Simulation summary

Mg-doped Σ3 (111)[11̄0] symmetric tilt grain boundary of fcc Al (areal solute density 1/0.83 nm⁻²) was studied in RPBE (remark: the same calculation in r2SCAN missed its lab check), where its solute binding energy at the most stable site relative to a substitutional site in bulk Al, negative if bound equals -0.03 eV.